formula; system; theory; remark; initial-state oxygen 1s core-electron binding energy minus its mean value in the film without defects [eV]; O 1s binding energy shift without final-state effects, relative to the same atom in the absence of the defect [eV]
amorphous In-Ga-Zn-O (In:Ga:Zn = 4:2:3); "O atom (bonded to 3 In and 1 Zn; 3.14 Å from the defect) at an O vacancy holding two H (charge +2; as one H on metal and a hydroxyl; the missing O was bonded to 3 In; nearest metals In at 2.0 Å, In at 2.2 Å, In at 2.2 Å, Ga at 3.0 Å and Zn at 3.1 Å)"; r2SCAN; "not checked against measurements; a learned potential made the glass; without the cell's charged background, about 0.2 eV higher per unit of positive charge; with the core hole its sign may differ"; 0.07; 0.23
In₂O₃ (amorphous); "O atom (neighbours In at 2.07 Å (which has 5 O), In at 2.23 Å (5 O), In at 2.23 Å (5 O), In at 2.45 Å (6 O); 2.59 Å from the defect) at interstitial H (charge -1; as H on metal; nearest metals In at 1.8 Å, In at 1.9 Å, In at 2.8 Å, In at 2.9 Å and In at 3.5 Å)"; r2SCAN; "not checked against measurements; a learned potential made the glass; usually not the lowest form at this charge; without the cell's charged background, about 0.2 eV higher per unit of positive charge; with the core hole its sign may differ"; -0.21; -0.65
a-InGaZnO₄ model prepared by cooling at 270 K/ps; "O atom (bonded to 3 Ga; 2.19 Å from the defect) at an O vacancy holding two H (charge +2; as one H on metal and a hydroxyl; the missing O was bonded to 2 In and 2 Ga; nearest metals Ga at 1.8 Å, In at 2.0 Å, Ga at 2.4 Å, In at 2.6 Å and In at 3.7 Å)"; r2SCAN; "not checked against measurements; a learned potential made the glass; without the cell's charged background, about 0.2 eV higher per unit of positive charge; with the core hole its sign may differ"; 0.65; 0.85
amorphous oxide of In and Zn in the atomic ratio 1:3; "O atom (bonded to 3 In and 1 Zn; 3.40 Å from the defect) at interstitial H (charge -1; as a hydroxyl; nearest metals Zn at 2.3 Å, Zn at 2.5 Å, Zn at 2.6 Å, In at 2.7 Å and Zn at 3.0 Å)"; r2SCAN; "not checked against measurements; a learned potential made the glass; it may ionize in a larger cell; metals trap two of the electrons, and in HSE06 such forms are almost never as stable as charge +1; without the cell's charged background, about 0.2 eV higher per unit of positive charge; with the core hole its sign may differ"; 0.01; -0.01
amorphous In-Ga-Zn-O (In:Ga:Zn = 1:3:2); "O atom (neighbours Ga at 1.87 Å (which has 4 O), Ga at 1.92 Å (3 O), In at 2.09 Å (5 O); 2.3 Å from the defect) at an O vacancy (charge 0; the missing O was bonded to 1 In, 1 Ga and 1 Zn; nearest metals Ga at 1.4 Å, Zn at 1.6 Å, In at 2.4 Å, Ga at 3.1 Å and In at 3.4 Å)"; r2SCAN; "not checked against measurements; a learned potential made the glass; with the core hole its sign may differ"; 0.12; 0.41
amorphous oxide of Ga and Zn in the atomic ratio 5:1; "O atom (bonded to 3 Ga; 2.17 Å from the defect) at an O vacancy (charge +2; the missing O was bonded to 3 Ga and 1 Zn; nearest metals Ga at 2.1 Å, Ga at 2.3 Å, Ga at 2.8 Å, Zn at 2.9 Å and Ga at 3.1 Å)"; r2SCAN; "not checked against measurements; a learned potential made the glass; includes a lasting rearrangement of the glass; without the cell's charged background, about 0.2 eV higher per unit of positive charge; with the core hole its sign may differ"; 0.07; 0.55
Ga₂O₃ (amorphous); "O atom (bonded to 3 Ga; 2.58 Å from the defect) at an O vacancy holding one H (charge -1; as H on metal; the missing O was bonded to 4 Ga; nearest metals Ga at 1.9 Å, Ga at 2.1 Å, Ga at 2.2 Å, Ga at 2.3 Å and Ga at 3.2 Å)"; r2SCAN; "not checked against measurements; a learned potential made the glass; metals trap two of the electrons, and in HSE06 such forms are almost never as stable as charge +1; without the cell's charged background, about 0.2 eV higher per unit of positive charge; with the core hole its sign may differ"; 0.09; -0.33
amorphous In-Ga oxide (In:Ga = 1:1); "O atom (bonded to 3 In and 1 Ga; 2.72 Å from the defect) at an O vacancy (charge +2; the missing O was bonded to 3 In and 1 Ga; nearest metals Ga at 2.0 Å, In at 2.3 Å, In at 2.5 Å, In at 2.7 Å and In at 3.3 Å)"; r2SCAN; "not checked against measurements; a learned potential made the glass; without the cell's charged background, about 0.2 eV higher per unit of positive charge; with the core hole its sign may differ"; 0.15; 0.11
amorphous oxide of Ga and Zn in the atomic ratio 1:5; "O atom (bonded to 3 Zn; 1.78 Å from the defect) at interstitial H (charge -1; as a hydroxyl; nearest metals Zn at 2.4 Å, Zn at 2.4 Å, Zn at 2.6 Å, Zn at 2.6 Å and Zn at 2.7 Å)"; r2SCAN; "not checked against measurements; a learned potential made the glass; metals trap two of the electrons, and in HSE06 such forms are almost never as stable as charge +1; includes a lasting rearrangement of the glass; without the cell's charged background, about 0.2 eV higher per unit of positive charge; with the core hole its sign may differ"; -0.77; -0.05
amorphous In-Ga-Zn-O (In:Ga:Zn = 3:1:1); "O atom (bonded to 4 In; 3.40 Å from the defect) at interstitial H (charge +1; as a hydroxyl; nearest metals In at 2.5 Å, In at 2.8 Å, In at 2.9 Å, In at 3.1 Å and In at 3.1 Å)"; r2SCAN; "not checked against measurements; a learned potential made the glass; without the cell's charged background, about 0.2 eV higher per unit of positive charge; with the core hole its sign may differ"; -0.23; 0.04
amorphous In-Zn oxide (In:Zn = 5:1); "O atom (bonded to 4 In; 2.99 Å from the defect) at an O vacancy (charge 0; the missing O was bonded to 3 In and 1 Zn; nearest metals In at 1.8 Å, Zn at 2.4 Å, In at 2.6 Å, In at 2.7 Å and In at 3.0 Å)"; r2SCAN; "not checked against measurements; a learned potential made the glass; it may ionize in a larger cell; with the core hole its sign may differ"; 0.52; -0.10
amorphous oxide of In and Ga in the atomic ratio 1:5; "O atom (bonded to 3 Ga; 2.61 Å from the defect) at interstitial H (charge -1; as H on metal; nearest metals Ga at 1.5 Å, Ga at 2.5 Å, In at 2.5 Å, Ga at 3.0 Å and Ga at 3.2 Å)"; r2SCAN; "not checked against measurements; a learned potential made the glass; usually not the lowest form at this charge; includes a lasting rearrangement of the glass; without the cell's charged background, about 0.2 eV higher per unit of positive charge; with the core hole its sign may differ"; 0.24; 0.22
amorphous In-Ga-Zn-O (In:Ga:Zn = 2:2:1); "O atom (bonded to 1 In, 1 Ga and 2 Zn; 3.80 Å from the defect) at interstitial H (charge -1; as a hydroxyl; nearest metals Zn at 2.5 Å, In at 2.7 Å, In at 2.8 Å, Ga at 2.9 Å and Zn at 2.9 Å)"; r2SCAN; "not checked against measurements; a learned potential made the glass; it may ionize in a larger cell; metals trap two of the electrons, and in HSE06 such forms are almost never as stable as charge +1; includes a lasting rearrangement of the glass; without the cell's charged background, about 0.2 eV higher per unit of positive charge; with the core hole its sign may differ"; 0.51; 0.16
amorphous In-Ga-Zn-O (In:Ga:Zn = 2:3:1); "O atom (bonded to 1 In, 1 Ga and 1 Zn; 2.59 Å from the defect) at interstitial H (charge -1; as H on metal; nearest metals Ga at 1.8 Å, In at 2.0 Å, Ga at 2.8 Å, Ga at 3.0 Å and Ga at 3.2 Å)"; r2SCAN; "not checked against measurements; a learned potential made the glass; usually not the lowest form at this charge; without the cell's charged background, about 0.2 eV higher per unit of positive charge; with the core hole its sign may differ"; -0.27; -0.41
amorphous In-Ga-Zn-O (In:Ga:Zn = 5:1:3); "O atom (bonded to 2 In and 2 Zn; 2.99 Å from the defect) at interstitial H (charge -1; as H on metal; nearest metals In at 1.8 Å, Ga at 2.0 Å, Ga at 2.6 Å, Zn at 2.8 Å and In at 3.4 Å)"; r2SCAN; "not checked against measurements; a learned potential made the glass; usually not the lowest form at this charge; without the cell's charged background, about 0.2 eV higher per unit of positive charge; with the core hole its sign may differ"; -0.10; 0.09
amorphous In-Ga-Zn-O (In:Ga:Zn = 2:1:2); "O atom (bonded to 2 In and 1 Zn; 2.92 Å from the defect) at interstitial H (charge -1; as H on metal; nearest metals In at 1.9 Å, In at 2.0 Å, Zn at 3.1 Å, Zn at 3.3 Å and Zn at 3.5 Å)"; r2SCAN; "not checked against measurements; a learned potential made the glass; usually not the lowest form at this charge; includes a lasting rearrangement of the glass; without the cell's charged background, about 0.2 eV higher per unit of positive charge; with the core hole its sign may differ"; -0.76; -0.21